| Crystal | Space group | Case | Functional | Remark | Result |
|---|---|---|---|---|---|
| Ti2Nb2CN3 | P4/mmm | - | HSE06 | - | density of states within about 0.4 eV of the Fermi level 0.354 states/eV per atom |
| Al2NP | Cm | (010) surface, 8.7 Å film | HSE06 | - | theoretical smallest direct gap 2.048 eV |
| MoS<sub>8</sub>SnW<sub>2</sub> | P-6m2 | - | HSE06+D3(BJ) | - | theoretical widest gap near the Fermi level 0.490 eV; theoretical gap between filled and empty levels 0.490 eV |
| Al<sub>4</sub>Co<sub>3</sub>Mn(110) surface | P4/mmm | 8.0 Å film | WC | - | net moment 0.31 μB/atom |
| In<sub>2</sub>SnSrZn(100) surface | I4mm | 9.5 Å film | r2SCAN | - | theoretical band gap 0.00 eV |
| PdNi4AlP | P4/mmm | Ge substituting for Al, 1 in 4 | r2SCAN+SOC | - | substitution energy 1.31 eV |
| Cu<sub>4</sub>Ge<sub>2</sub>Ti<sub>3</sub>(10-10) surface | P-62m | 21.2 Å film | HISS | doubtful: it includes the strain energy of another functional's geometry | surface energy 2.13 J/m2 |
| NSnTi<sub>2</sub>(11-20) surface | P6<sub>3</sub>/mmc | 6.3 Å film | HSE06 | - | density of states within about 0.2 eV of the Fermi level 0.289 states/eV per atom |
| V3C | Cmcm | (010) surface, 12.6 Å film | optPBE-vdW | doubtful: it includes the strain energy of another functional's geometry | surface energy 2.90 J/m2 |
| C<sub>2</sub>NTi<sub>6</sub>(100) surface | P4<sub>2</sub>/mnm | 5.0 Å film | r2SCAN | - | mean distance to the nearest neighbour 2.040 Å; distance between the film's outermost nuclei 3.881 Å; shortest distance between two atoms 1.970 Å |
| ordered PbS<sub>0.4</sub>Se<sub>0.2</sub>Te<sub>0.4</sub> | C2/m | - | r2SCAN+SOC | doubtful: it includes the strain energy of another functional's geometry | energy of formation -0.48 eV/atom |
| Ba<sub>4</sub>MnO<sub>8</sub>Ta | Cmmm | neutral Ba-site vacancy (site 1 of 2), 28-atom cell | mBEEF | - | net spin moment of the cell 6 μB; largest spin moment on one atom 2.769 μB |
| Co2Al5 | P63/mmc | Ga substituting for Co (12-fold site), 1 in 8 | MACE-MPA-0 (machine-learned potential) | - | substitution energy 1.85 eV |
| Al<sub>2</sub>Ga<sub>3</sub>N<sub>3</sub>P<sub>2</sub>(11-20) surface | R3m | 6.8 Å film | PBEsol | - | surface energy 0.70 J/m2 |
| Sc6Sn2O | P-3m1 | (0001) surface, 15.3 Å film | PBEsol | - | work function 3.82 eV |
| HfCuGeSi | P4/nmm | (101) surface, 10.3 Å film | SevenNet-0 (machine-learned potential) | - | surface energy 1.26 J/m2 |
| Hf<sub>5</sub>In<sub>2</sub>Nb(100) surface | I4/mmm | 8.7 Å film | PBEsol | - | density of states within about 0.2 eV of the Fermi level 1.142 states/eV per atom |
| Al<sub>2</sub>Pd<sub>3</sub>Zn<sub>2</sub>(0001) surface | R-3m | 6.8 Å film | r2SCAN | - | mean distance to the nearest neighbour 2.509 Å; distance between the film's outermost nuclei 5.089 Å; shortest distance between two atoms 2.483 Å |
| V6RhPd | Pm-3 | neutral C interstitial, 32-atom cell, from the pure elements | LDA | doubtful: it includes the strain energy of another functional's geometry | defect formation energy 0.79 eV |
| Ge<sub>2</sub>LaPt | Cmcm | - | r2SCAN | - | volume 21.2 Å³/atom |
| Ge<sub>7</sub>Ni<sub>12</sub>Pd<sub>2</sub> | P-6 | neutral Ge-site vacancy (site 3 of 3), 42-atom cell, from the pure elements | HSE06 | doubtful: it includes the strain energy of another functional's geometry | defect formation energy 2.99 eV |
| LaSiZn | P-6m2 | Li replacing Zn, 1 in 8 | r2SCAN+SOC | - | substitution energy 0.70 eV |
| AgCu<sub>2</sub>Zn<sub>3</sub> | P4/mmm | - | MN15-L | - | density of states within about 0.4 eV of the Fermi level 0.218 states/eV per atom |
| GeIn<sub>2</sub>Na<sub>2</sub>Se<sub>6</sub> | Cc | neutral antisite Na on the In sublattice (site 2 of 2), 44-atom cell, from the pure elements | r2SCAN | - | defect formation energy 2.24 eV |